DFT results

Formula & Space group & experimental value & Method & Remark & Theoretical band gap [eV] \\
\hline
SnCl$_{2}$ & Fm$\bar{3}$m & SnCl2 (Pnma): band gap = 3.9 eV & HSE06@PBE & - & 3.52 \\
spinel V$_{2}$MgO$_{4}$ & Fd$\bar{3}$m & - & PBEsol & not the ground state & 0.00 \\